{"compound": "Na2BSO4F3", "space_group": "P-1", "method": "r2SCAN", "elastic constant (C24) [GPa]": -0.8, "elastic constant (C25) [GPa]": 1.2, "elastic constant (C26) [GPa]": 2.5, "elastic constant (C34) [GPa]": -3.7, "elastic constant (C35) [GPa]": 15.5, "elastic constant (C36) [GPa]": -3.6}
{"compound": "V3O4F2", "space_group": "Pc", "method": "r2SCAN+U", "elastic constant (C46) [GPa]": -2.6}
{"compound": "NH4B6PO10(OH)4·H2O", "space_group": "P-1", "method": "r2SCAN+rVV10", "elastic constant (C11) [GPa]": 63.1, "elastic constant (C12) [GPa]": 18.8, "elastic constant (C13) [GPa]": 15.9, "elastic constant (C22) [GPa]": 63.8, "elastic constant (C23) [GPa]": 24.8, "elastic constant (C33) [GPa]": 62.9}
{"compound": "intermetallic HfRh5", "space_group": "Cmmm", "method": "r2SCAN", "elastic constant (C44) [GPa]": 160, "elastic constant (C55) [GPa]": 158, "elastic constant (C66) [GPa]": 152}
{"compound": "intermetallic Ti5Ta4Nb", "space_group": "C2/m", "method": "r2SCAN", "elastic constant (C11) [GPa]": 185, "elastic constant (C12) [GPa]": 127, "elastic constant (C13) [GPa]": 118, "elastic constant (C22) [GPa]": 178, "elastic constant (C23) [GPa]": 120, "elastic constant (C33) [GPa]": 177}
{"compound": "silver chromium telluride (Ag2CrTe4)", "space_group": "Imma", "method": "r2SCAN+rVV10", "elastic constant (C11) [GPa]": 77.1, "elastic constant (C12) [GPa]": 45.5, "elastic constant (C13) [GPa]": 43.2, "elastic constant (C22) [GPa]": 82.2, "elastic constant (C23) [GPa]": 53.1, "elastic constant (C33) [GPa]": 64.5}
{"compound": "alpha-AuTi", "method": "r2SCAN", "elastic constant (C11) [GPa]": 205, "elastic constant (C12) [GPa]": 133, "elastic constant (C13) [GPa]": 128, "elastic constant (C33) [GPa]": 216, "elastic constant (C44) [GPa]": 93.2, "elastic constant (C66) [GPa]": 113}
{"compound": "iron tantalum fluoride (FeTa2F12)", "space_group": "P-1", "method": "r2SCAN+U+rVV10", "elastic constant (C44) [GPa]": 18.8, "elastic constant (C55) [GPa]": 21.1, "elastic constant (C66) [GPa]": 11.4, "elastic constant (C14) [GPa]": -4.3, "elastic constant (C15) [GPa]": -1.4, "elastic constant (C16) [GPa]": 1.1}
{"compound": "CdCu2B2O6", "space_group": "P21/c", "method": "r2SCAN", "elastic constant (C11) [GPa]": 95.5, "elastic constant (C12) [GPa]": 66.1, "elastic constant (C13) [GPa]": 89.3, "elastic constant (C22) [GPa]": 240, "elastic constant (C23) [GPa]": 97.4, "elastic constant (C33) [GPa]": 183}
{"compound": "calcium rhodium palladium arsenide (Ca2Rh3PdAs4)", "space_group": "P-4m2", "method": "r2SCAN", "elastic constant (C11) [GPa]": 154, "elastic constant (C12) [GPa]": 86.6, "elastic constant (C13) [GPa]": 112, "elastic constant (C33) [GPa]": 161, "elastic constant (C44) [GPa]": 35.2, "elastic constant (C66) [GPa]": 5.9}
{"compound": "La8GeP3Te4", "space_group": "R-3m", "method": "r2SCAN+rVV10", "elastic constant (C11) [GPa]": 114, "elastic constant (C12) [GPa]": 34.3, "elastic constant (C13) [GPa]": 50.4, "elastic constant (C33) [GPa]": 99.3, "elastic constant (C44) [GPa]": 54.0, "elastic constant (C14) [GPa]": -21.8}
{"compound": "calcium molybdenum fluoride (Ca2MoF8)", "space_group": "C2/m", "method": "r2SCAN+U", "elastic constant (C44) [GPa]": 28.7, "elastic constant (C55) [GPa]": 19.1, "elastic constant (C66) [GPa]": 15.0, "elastic constant (C15) [GPa]": -21.2, "elastic constant (C25) [GPa]": -7.8, "elastic constant (C35) [GPa]": -10.3}
{"compound": "rubidium copper gold sulfide (RbCuAu2S2)", "space_group": "C2/m", "method": "r2SCAN+rVV10", "elastic constant (C44) [GPa]": 11.6, "elastic constant (C55) [GPa]": 19.9, "elastic constant (C66) [GPa]": 10.4, "elastic constant (C15) [GPa]": -9.8, "elastic constant (C25) [GPa]": 9.0, "elastic constant (C35) [GPa]": 2.0}
{"compound": "barium zirconium selenide", "space_group": "Pnma", "method": "r2SCAN+rVV10", "elastic constant (C11) [GPa]": 61.2, "elastic constant (C12) [GPa]": 34.4, "elastic constant (C13) [GPa]": 41.3, "elastic constant (C22) [GPa]": 102, "elastic constant (C23) [GPa]": 28.9, "elastic constant (C33) [GPa]": 86.5}
{"compound": "Ca6Ge2NF", "space_group": "Fm-3m", "method": "r2SCAN", "elastic constant (C11) [GPa]": 119, "elastic constant (C12) [GPa]": 21.2, "elastic constant (C44) [GPa]": 45.0}
{"compound": "SiP2O7", "space_group": "P21/c", "method": "r2SCAN", "elastic constant (C46) [GPa]": 1.5}